Simulation summary

| Compound | Case | Method | Remark | Bader charge of F (ground state) [e] | Range of the initial-state F 1s shifts over the like atoms (highest less lowest) [eV] |
|---|---|---|---|---|---|
| fluorinated m-HfO2(-111) at a coverage of 18.3 F atoms nm⁻² | F atom (bonded to Mo; F-Mo 1.82 Å; one of 4 alike) of intact adsorbed MoF6, adsorbed at a surface density of 0.76 × 10¹⁴ per cm² | r2SCAN on r2SCAN+rVV10 geometries | the surface is metastable, as it has a lower form; a bond of the surface opens | -0.51 | 0.07 |